First-principles data

The point defect Hg_Ge in rutile GeO2 (charge -1, spin 1/2, about D2h symmetry, nucleus: Ge with 6 O at 1.83 to 1.94 Å, 2.93 Å from the atom with the most spin, mean of 2 alike) was studied in PBEsol on HSE06 geometries, where its e²qQ/h of ⁷³Ge equals -27.7 MHz and its site spin magnetisation (Voronoi-cell integration) equals 0.000 electrons.
Within PBEsol on HSE06 geometries, Ge on Ga's site next to a vacancy of N in wurtzite GaN in P63mc (charge +1, spin 1/2, about C3v symmetry, nucleus: Ge with 3 N at 1.92 Å, part of the defect and with the most spin) is found to have an e²qQ/h of ⁷³Ge of 17.3 MHz and a site spin magnetisation (Voronoi-cell integration) of 0.278 electrons.